Simulation summary

Crystal & System & Method & Remark & Reaction energy (each species adsorbed separately) [eV] \\
\hline
the reaction N2H4* → NH2NH* + H* on Ru(0001) precovered with 0.6 cymene per nm² & 1.59 nm² cell, cymene: p-cymene & r²SCAN+rVV10//rev-vdW-DF2 & not checked against measurements & -0.85 \\
reaction Mo(C6H6)* → Mo* + C6H6* on Mo(110) precovered with 4.5 CN per nm² & 1.12 nm² cell & RPBE//rev-vdW-DF2 & this method puts whole depositions too far uphill; the layer rearranges into a higher form than its reference, and a lower one may exist & 1.15 \\